Crystal	Space group	Theory	400–700 nm absorption cross section per volume of a sphere in water in the small-particle limit [μm²/μm³]	700–1350 nm absorption cross section per volume of a sphere in water in the small-particle limit [μm²/μm³]
WMnCoIr	Pmmm	r²SCAN	7.7	3.0